crystalline ScTaN$_2$ on an a-ZrO$_2$ substrate; DFT-r2SCAN (remark: a learned potential made the glass; this method failed its lab check); gate electrode EWF: 3.493 eV
largely disordered LuOs on an a-HfO$_2$ substrate, interfacial oxygen 4.5 nm⁻²; DFT-r2SCAN (remark: a learned potential made the glass; this method failed its lab check); gate electrode EWF: 3.562 eV
largely disordered Ni$_3$Zr on an a-HfO$_2$ substrate, interfacial oxygen 2 nm⁻²; DFT-r2SCAN (remark: a learned potential made the glass; this method failed its lab check); gate electrode EWF: 4.092 eV
crystalline LuZr on amorphous ZrO2 with 2 O/nm² between them; DFT-r2SCAN (remark: a learned potential made the glass; this method failed its lab check); gate electrode EWF: 3.572 eV
RhTa on an a-HfSiO$_4$ substrate; DFT-r2SCAN (remark: a learned potential made the glass; this method failed a lab check: effective work function on HfO₂); gate electrode EWF: 4.286 eV
HfSr on an a-Al$_2$O$_3$ substrate; DFT-r2SCAN (remark: a learned potential made the glass; this method failed a lab check: effective work function on HfO₂); gate electrode EWF: 3.271 eV
PbSb on an a-SiO$_2$ substrate; DFT-r2SCAN (remark: a learned potential made the glass); gate electrode EWF: 4.034 eV; work function Φ of the detached electrode: 3.917 eV; unrelaxed W$_{ad}$: 0.127 J m⁻²
crystalline Ni$_3$Mo on an a-HfO$_2$ substrate, interfacial oxygen 2 nm⁻²; DFT-r2SCAN (remark: a learned potential made the glass; this method failed its lab check); gate electrode EWF: 4.577 eV
largely disordered TlV on an a-Al$_2$O$_3$ substrate, interfacial oxygen 2 nm⁻²; DFT-r2SCAN (remark: a learned potential made the glass; this method failed its lab check); gate electrode EWF: 4.127 eV
Cd$_3$Hf on an a-HfO$_2$ substrate; DFT-r2SCAN (remark: a learned potential made the glass; this method failed a lab check: effective work function on HfO₂); gate electrode EWF: 3.607 eV
LuRu on an a-ZrO$_2$ substrate; DFT-r2SCAN (remark: a learned potential made the glass; this method failed a lab check: effective work function on HfO₂); gate electrode EWF: 3.628 eV
largely disordered RuTl on an a-Al$_2$O$_3$ substrate, interfacial oxygen 7 nm⁻²; DFT-r2SCAN (remark: a learned potential made the glass; this method failed its lab check); gate electrode EWF: 5.252 eV
Zr3Mn on amorphous HfO2; DFT-r2SCAN (remark: a learned potential made the glass; this method failed a lab check: effective work function on HfO₂); gate electrode EWF: 3.583 eV
Ba$_3$Co on an a-HfO$_2$ substrate; DFT-r2SCAN (remark: a learned potential made the glass; this method failed a lab check: effective work function on HfO₂); gate electrode EWF: 3.285 eV
crystalline MoPt on amorphous Al2O3; DFT-r2SCAN (remark: a learned potential made the glass; this method failed its lab check); gate electrode EWF: 4.933 eV
crystalline IrNb on an a-HfO$_2$ substrate, interfacial oxygen 2 nm⁻²; DFT-r2SCAN (remark: a learned potential made the glass; this method failed its lab check); gate electrode EWF: 4.314 eV
Ga$_3$Ni on an a-HfSiO$_4$ substrate; DFT-r2SCAN (remark: a learned potential made the glass; this method failed a lab check: effective work function on HfO₂); gate electrode EWF: 4.154 eV
crystalline HfTiN$_2$ on an a-ZrO$_2$ substrate, interfacial oxygen 4.5 nm⁻²; DFT-r2SCAN (remark: a learned potential made the glass; this method failed its lab check); gate electrode EWF: 4.640 eV
HfTi on an a-HfO$_2$ substrate; DFT-r2SCAN (remark: a learned potential made the glass; this method failed a lab check: effective work function on HfO₂); gate electrode EWF: 3.564 eV
crystalline Hf3MoN4 on amorphous HfO2 with 2 O/nm² between them; DFT-r2SCAN (remark: a learned potential made the glass; this method failed its lab check); gate electrode EWF: 3.688 eV
crystalline HfZrN$_2$ on an a-HfO$_2$ substrate; DFT-r2SCAN (remark: a learned potential made the glass; this method failed its lab check); gate electrode EWF: 4.572 eV
crystalline Nb$_3$Ru on an a-Al$_2$O$_3$ substrate; DFT-r2SCAN (remark: a learned potential made the glass; this method failed its lab check); gate electrode EWF: 3.881 eV
crystalline HfTaN$_2$ on an a-HfSiO$_4$ substrate, interfacial oxygen 7 nm⁻²; DFT-r2SCAN (remark: a learned potential made the glass; this method failed its lab check); gate electrode EWF: 4.725 eV
Zr3Bi on amorphous SiO2; DFT-r2SCAN (remark: a learned potential made the glass); gate electrode EWF: 4.086 eV; work function Φ of the detached electrode: 3.841 eV; unrelaxed W$_{ad}$: 1.023 J m⁻²
crystalline RuTi on an a-ZrO$_2$ substrate, interfacial oxygen 7 nm⁻²; DFT-r2SCAN (remark: a learned potential made the glass; this method failed its lab check); gate electrode EWF: 3.821 eV
crystalline Zr3HfC4 on amorphous ZrO2 with 7 O/nm² between them; DFT-r2SCAN (remark: a learned potential made the glass; this method failed its lab check); gate electrode EWF: 3.728 eV
HfSn on an a-Al$_2$O$_3$ substrate; DFT-r2SCAN (remark: a learned potential made the glass; this method failed a lab check: effective work function on HfO₂); gate electrode EWF: 3.952 eV
largely disordered Be$_3$Mg on an a-Al$_2$O$_3$ substrate, interfacial oxygen 7 nm⁻²; DFT-r2SCAN (remark: a learned potential made the glass; this method failed its lab check); gate electrode EWF: 3.091 eV
HfLu on an a-Al$_2$O$_3$ substrate; DFT-r2SCAN (remark: a learned potential made the glass; this method failed a lab check: effective work function on HfO₂); gate electrode EWF: 3.483 eV
crystalline NbTiC$_2$ on an a-HfO$_2$ substrate, interfacial oxygen 7 nm⁻²; DFT-r2SCAN (remark: a learned potential made the glass; this method failed its lab check); gate electrode EWF: 4.011 eV
Pt$_3$Mn on an a-SiO$_2$ substrate; DFT-r2SCAN (remark: a learned potential made the glass); gate electrode EWF: 4.964 eV; work function Φ of the detached electrode: 5.163 eV; unrelaxed W$_{ad}$: 0.613 J m⁻²
crystalline Nb$_3$Os on an a-Al$_2$O$_3$ substrate; DFT-r2SCAN (remark: a learned potential made the glass; this method failed its lab check); gate electrode EWF: 3.740 eV